Formula  Case  Functional  Remark  Result
amorphous indium gallium oxide with an atomic In:Ga ratio of 1:5  Ga atom (bonded to 5 O; 3.63 Å from the defect) at an O vacancy holding two H (charge 0; as two H on metals; the missing O was bonded to 3 Ga; nearest metals Ga at 1.9 Å, Ga at 2.0 Å, Ga at 2.1 Å, Ga at 3.7 Å and Ga at 3.9 Å)  HSE06 on r²SCAN geometries  such values missed their lab check; a learned potential made the glass  quadrupole coupling C_Q of ⁷¹Ga 12.8 MHz
amorphous gallium zinc oxide with an atomic Ga:Zn ratio of 2:1  Ga atom (bonded to 4 O; 3.43 Å from the defect) at an O vacancy holding one H (charge -1; as H on metal; the missing O was bonded to 3 Ga; nearest metals Ga at 1.6 Å, Ga at 1.7 Å, Ga at 2.2 Å, Zn at 3.3 Å and Ga at 3.5 Å)  LAK on r²SCAN geometries  such values missed their lab check; a learned potential made the glass; metals trap two of the electrons  quadrupole coupling C_Q of ⁷¹Ga 20.0 MHz
amorphous Ga2O3 (a-Ga2O3)  Ga atom (bonded to 4 O; 3.34 Å from the defect) at an O vacancy holding one H (charge +1; as H on metal; the missing O was bonded to 3 Ga; nearest metals Ga at 1.7 Å, Ga at 2.1 Å, Ga at 2.3 Å, Ga at 3.3 Å and Ga at 3.3 Å)  r²SCAN  such values missed their lab check; a learned potential made the glass; the sign means little, as η is near 1  quadrupole coupling C_Q of ⁷¹Ga 17.9 MHz; field-gradient asymmetry η 0.91
amorphous gallium zinc oxide with an atomic Ga:Zn ratio of 5:1  Ga atom (bonded to 4 O; 2.33 Å from the defect) at an O vacancy holding one H (charge +1; as H on metal; the missing O was bonded to 2 Ga and 1 Zn; nearest metals Ga at 1.7 Å, Zn at 2.0 Å, Ga at 2.5 Å, Ga at 2.8 Å and Ga at 3.2 Å)  r²SCAN  such values missed their lab check; a learned potential made the glass  quadrupole coupling C_Q of ⁷¹Ga 26.1 MHz; field-gradient asymmetry η 0.76
amorphous In-Ga-Zn oxide (In:Ga:Zn = 1:4:1)  Ga atom (bonded to 5 O; 2.72 Å from the defect) at interstitial H (charge -1; as a hydroxyl; nearest metals Ga at 2.5 Å, Ga at 2.5 Å, Ga at 2.7 Å, Ga at 2.9 Å and Zn at 2.9 Å)  LAK on r²SCAN geometries  such values missed their lab check; a learned potential made the glass; metals trap two of the electrons, and in HSE06 such forms are almost never as stable as charge +1; includes a lasting rearrangement of the glass  quadrupole coupling C_Q of ⁷¹Ga -13.8 MHz